With r2SCAN meta-GGA, we obtain for Nb2FePdSn2 in I-42d a conduction-band density-of-states effective mass of 1.7 mₑ, an effective DOS Nc (T = 300 K) of 5.6e+19 per cm³, an energy difference between the first and second conduction bands of 0.00 eV, an effective mass (holes) of 1.6 mₑ, a valence band DOS mass of 5.8 mₑ and an effective density of states in the valence band at 300 K of 3.5e+20 per cm³.

With r2SCAN+rVV10, we obtain for KMgAlBr6 in P-31c a conduction-band density-of-states effective mass of 0.51 mₑ, an effective DOS Nc (T = 300 K) of 9.2e+18 per cm³, an energy difference between the first and second conduction bands of 0.22 eV, an effective mass (holes) of 4.0 mₑ, a valence band DOS mass of 8.7 mₑ and an effective density of states in the valence band at 300 K of 6.4e+20 per cm³.

With r2SCAN meta-GGA, we obtain for Ca2OsO6 in P42/mnm a conduction-band density-of-states effective mass of 1.7 mₑ, an effective DOS Nc (T = 300 K) of 5.5e+19 per cm³, an energy difference between the first and second conduction bands of 0.15 eV, an effective mass (holes) of 3.1 mₑ, a valence band DOS mass of 3.1 mₑ and an effective density of states in the valence band at 300 K of 1.3e+20 per cm³.

Calculations on Na4PbS4 in P-421c with r2SCAN meta-GGA yield a conduction-band density-of-states effective mass of 0.60 mₑ, an effective DOS Nc (T = 300 K) of 1.2e+19 per cm³, an energy difference between the first and second conduction bands of 0.02 eV, an effective mass (holes) of 1.6 mₑ, a valence band DOS mass of 2.8 mₑ and an effective density of states in the valence band at 300 K of 1.2e+20 per cm³.

Calculations on NaAgHfF6 in P-31c with r2SCAN meta-GGA yield a conduction-band density-of-states effective mass of 0.66 mₑ, an effective DOS Nc (T = 300 K) of 1.3e+19 per cm³, an energy difference between the first and second conduction bands of 1.21 eV, an effective mass (holes) of 14 mₑ, a valence band DOS mass of 16 mₑ and an effective density of states in the valence band at 300 K of 1.7e+21 per cm³.

Calculations on CuTiF6 in I4/mmm with r2SCAN meta-GGA yield a conduction-band density-of-states effective mass of 2.8 mₑ, an effective DOS Nc (T = 300 K) of 1.2e+20 per cm³, an energy offset of the next same-spin conduction band of 1.82 eV, an exchange splitting between the conduction band minima of the two spin channels of 1.90 eV, an effective mass (holes) of 2.5 mₑ and a valence band DOS mass of 5.4 mₑ.

Calculations on AgGaMo2O8 in P-3m1 with r2SCAN meta-GGA yield a conduction-band density-of-states effective mass of 8.4 mₑ, an effective DOS Nc (T = 300 K) of 6.1e+20 per cm³, an energy difference between the first and second conduction bands of 0.07 eV, an effective mass (holes) of 23 mₑ, a valence band DOS mass of 34 mₑ and an effective density of states in the valence band at 300 K of 5e+21 per cm³.

Calculations on FeNbO4 in Pnc2 with r2SCAN+U yield a conduction-band density-of-states effective mass of 12 mₑ, an effective DOS Nc (T = 300 K) of 1.1e+21 per cm³, an energy offset of the next same-spin conduction band of 0.00 eV, an effective mass (holes) of 1.9 mₑ, a valence band DOS mass of 3.3 mₑ and an effective density of states in the valence band at 300 K of 1.5e+20 per cm³.

Calculations on Ba2ScPuS6 in P21/c with r2SCAN+rVV10 yield a conduction-band density-of-states effective mass of 9.5 mₑ, an effective DOS Nc (T = 300 K) of 7.3e+20 per cm³, an energy offset of the next same-spin conduction band of 0.00 eV, an effective mass (holes) of 3.4 mₑ, a valence band DOS mass of 5.9 mₑ and an effective density of states in the valence band at 300 K of 3.6e+20 per cm³.

Calculations on Ra2MnF6 in P-3m1 with r2SCAN+U yield a conduction-band density-of-states effective mass of 0.40 mₑ, an effective DOS Nc (T = 300 K) of 6.4e+18 per cm³, an energy offset of the next same-spin conduction band of 0.84 eV, an effective mass (holes) of 16 mₑ, a valence band DOS mass of 19 mₑ and an effective density of states in the valence band at 300 K of 2e+21 per cm³.

With r2SCAN+U+rVV10, we obtain for FrNaFe2Cl8 in C2/m a conduction-band density-of-states effective mass of 20 mₑ, an effective DOS Nc (T = 300 K) of 2.2e+21 per cm³, an energy offset of the next same-spin conduction band of 0.00 eV, an effective mass (holes) of 4.3 mₑ, a valence band DOS mass of 4.7 mₑ and an effective density of states in the valence band at 300 K of 2.6e+20 per cm³.

Calculations on C6H11N3O6 in P-1 with r2SCAN+rVV10 yield a conduction-band density-of-states effective mass of 9.9 mₑ, an effective DOS Nc (T = 300 K) of 7.8e+20 per cm³, an energy difference between the first and second conduction bands of 0.01 eV, a valence band DOS mass of 28 mₑ, an effective density of states in the valence band at 300 K of 3.7e+21 per cm³ and an energy separation between the two highest valence bands of 0.01 eV.

With r2SCAN+U, we obtain for CoPO4 in Pca21 a conduction-band density-of-states effective mass of 5.1 mₑ, an effective DOS Nc (T = 300 K) of 2.9e+20 per cm³, an energy offset of the next same-spin conduction band of 0.00 eV, an exchange splitting between the conduction band minima of the two spin channels of 0.07 eV, an effective mass (holes) of 20 mₑ and a valence band DOS mass of 16 mₑ.

With r2SCAN+rVV10, we obtain for SrLaAgTe3 in Pnma a conduction-band density-of-states effective mass of 0.88 mₑ, an effective DOS Nc (T = 300 K) of 2.1e+19 per cm³, an energy difference between the first and second conduction bands of 0.09 eV, an effective mass (holes) of 0.97 mₑ, a valence band DOS mass of 1.4 mₑ and an effective density of states in the valence band at 300 K of 4.2e+19 per cm³.

Calculations on Sr2CeMnO6 in P21/c with r2SCAN+U yield a conduction-band density-of-states effective mass of 11 mₑ, an effective DOS Nc (T = 300 K) of 8.8e+20 per cm³, an energy offset of the next same-spin conduction band of 0.00 eV, an effective mass (holes) of 5.4 mₑ, a valence band DOS mass of 12 mₑ and an effective density of states in the valence band at 300 K of 1.1e+21 per cm³.

With r2SCAN meta-GGA, we obtain for K2PaTaO6 in P4mm a conduction-band density-of-states effective mass of 12 mₑ, an effective DOS Nc (T = 300 K) of 1e+21 per cm³, an energy difference between the first and second conduction bands of 0.09 eV, an effective mass (holes) of 2.7 mₑ, a valence band DOS mass of 5.5 mₑ and an effective density of states in the valence band at 300 K of 3.2e+20 per cm³.

With r2SCAN+U, we obtain for Fe2Ti3V(PO4)6 in P1 a conduction-band density-of-states effective mass of 12 mₑ, an effective DOS Nc (T = 300 K) of 1.1e+21 per cm³, an energy offset of the next same-spin conduction band of 0.01 eV, an exchange splitting between the conduction band minima of the two spin channels of 0.15 eV, a valence band DOS mass of 13 mₑ and an effective density of states in the valence band at 300 K of 1.2e+21 per cm³.

Calculations on AgCuPO4 in Pbca with r2SCAN meta-GGA yield a conduction-band density-of-states effective mass of 21 mₑ, an effective DOS Nc (T = 300 K) of 2.4e+21 per cm³, an energy offset of the next same-spin conduction band of 0.00 eV, an effective mass (holes) of 6.4 mₑ, a valence band DOS mass of 9.2 mₑ and an effective density of states in the valence band at 300 K of 7e+20 per cm³.

Calculations on Sr2AgWO6 in C2/m with r2SCAN meta-GGA yield a conduction-band density-of-states effective mass of 6.0 mₑ, an effective DOS Nc (T = 300 K) of 3.7e+20 per cm³, an energy offset of the next same-spin conduction band of 2.24 eV, an effective mass (holes) of 2.0 mₑ, a valence band DOS mass of 4.3 mₑ and an effective density of states in the valence band at 300 K of 2.3e+20 per cm³.

With r2SCAN+rVV10, we obtain for KCd2Cl5 in Cmcm a conduction-band density-of-states effective mass of 0.46 mₑ, an effective DOS Nc (T = 300 K) of 7.8e+18 per cm³, an energy difference between the first and second conduction bands of 0.51 eV, an effective mass (holes) of 1.3 mₑ, a valence band DOS mass of 4.4 mₑ and an effective density of states in the valence band at 300 K of 2.3e+20 per cm³.

Calculations on Zr2(PO4)2(SO4) in Pc with r2SCAN meta-GGA yield a conduction-band density-of-states effective mass of 11 mₑ, an effective DOS Nc (T = 300 K) of 9.6e+20 per cm³, an energy difference between the first and second conduction bands of 0.00 eV, an effective mass (holes) of 18 mₑ, a valence band DOS mass of 7.8 mₑ and an effective density of states in the valence band at 300 K of 5.5e+20 per cm³.

With r2SCAN meta-GGA, we obtain for Ba2Pb2Cu2TaO8Cl in P4/mmm a conduction-band density-of-states effective mass of 1.7 mₑ, an effective DOS Nc (T = 300 K) of 5.3e+19 per cm³, an energy offset of the next same-spin conduction band of 0.03 eV, an effective mass (holes) of 0.76 mₑ, a valence band DOS mass of 3.0 mₑ and an effective density of states in the valence band at 300 K of 1.3e+20 per cm³.

With r2SCAN meta-GGA, we obtain for CsRbOsF6 in P312 a conduction-band density-of-states effective mass of 22 mₑ, an effective DOS Nc (T = 300 K) of 2.6e+21 per cm³, an energy offset of the next same-spin conduction band of 0.00 eV, an exchange splitting between the conduction band minima of the two spin channels of 2.15 eV, a valence band DOS mass of 17 mₑ and an effective density of states in the valence band at 300 K of 1.7e+21 per cm³.

Calculations on AgAlGeSe4 in I-4 with r2SCAN+rVV10 yield a conduction-band density-of-states effective mass of 1.5 mₑ, an effective DOS Nc (T = 300 K) of 4.5e+19 per cm³, an energy difference between the first and second conduction bands of 1.04 eV, an effective mass (holes) of 1.4 mₑ, a valence band DOS mass of 3.9 mₑ and an effective density of states in the valence band at 300 K of 1.9e+20 per cm³.

Calculations on AgSO3F in P21 with r2SCAN meta-GGA yield a conduction-band density-of-states effective mass of 0.54 mₑ, an effective DOS Nc (T = 300 K) of 9.9e+18 per cm³, an energy difference between the first and second conduction bands of 1.69 eV, an effective mass (holes) of 5.0 mₑ, a valence band DOS mass of 7.7 mₑ and an effective density of states in the valence band at 300 K of 5.4e+20 per cm³.

Calculations on LiLa2CuO2S2 in P-4m2 with r2SCAN meta-GGA yield a conduction-band density-of-states effective mass of 1.2 mₑ, an effective DOS Nc (T = 300 K) of 3.3e+19 per cm³, an energy difference between the first and second conduction bands of 0.16 eV, an effective mass (holes) of 1.3 mₑ, a valence band DOS mass of 2.8 mₑ and an effective density of states in the valence band at 300 K of 1.2e+20 per cm³.

Calculations on Ba2PbTeO6 in C2/m with r2SCAN meta-GGA yield a conduction-band density-of-states effective mass of 0.53 mₑ, an effective DOS Nc (T = 300 K) of 9.8e+18 per cm³, an energy difference between the first and second conduction bands of 2.10 eV, an effective mass (holes) of 0.88 mₑ, a valence band DOS mass of 1.9 mₑ and an effective density of states in the valence band at 300 K of 6.3e+19 per cm³.

Calculations on LiVCoAl in F-43m with r2SCAN meta-GGA yield a conduction-band density-of-states effective mass of 1.4 mₑ, an effective DOS Nc (T = 300 K) of 4.3e+19 per cm³, an energy difference between the first and second conduction bands of 0.39 eV, an effective mass (holes) of 0.50 mₑ, a valence band DOS mass of 1.6 mₑ and an effective density of states in the valence band at 300 K of 5.1e+19 per cm³.

Calculations on Ca6Au2N3Cl in P-3m1 with r2SCAN meta-GGA yield a conduction-band density-of-states effective mass of 1.0 mₑ, an effective DOS Nc (T = 300 K) of 2.5e+19 per cm³, an energy difference between the first and second conduction bands of 0.20 eV, an effective mass (holes) of 7.1 mₑ, a valence band DOS mass of 23 mₑ and an effective density of states in the valence band at 300 K of 2.8e+21 per cm³.

Calculations on K4UO5 in P-1 with r2SCAN meta-GGA yield a conduction-band density-of-states effective mass of 22 mₑ, an effective DOS Nc (T = 300 K) of 2.7e+21 per cm³, an energy difference between the first and second conduction bands of 0.09 eV, an effective mass (holes) of 10 mₑ, a valence band DOS mass of 9.0 mₑ and an effective density of states in the valence band at 300 K of 6.7e+20 per cm³.

With r2SCAN meta-GGA, we obtain for Na7O2(PO4) in Ibam a conduction-band density-of-states effective mass of 0.46 mₑ, an effective DOS Nc (T = 300 K) of 7.7e+18 per cm³, an energy difference between the first and second conduction bands of 2.24 eV, an effective mass (holes) of 16 mₑ, a valence band DOS mass of 19 mₑ and an effective density of states in the valence band at 300 K of 2.1e+21 per cm³.

With r2SCAN meta-GGA, we obtain for CaGeF6 in Fm-3m a conduction-band density-of-states effective mass of 0.68 mₑ, an effective DOS Nc (T = 300 K) of 1.4e+19 per cm³, an energy difference between the first and second conduction bands of 2.86 eV, an effective mass (holes) of 5.9 mₑ, a valence band DOS mass of 22 mₑ and an effective density of states in the valence band at 300 K of 2.6e+21 per cm³.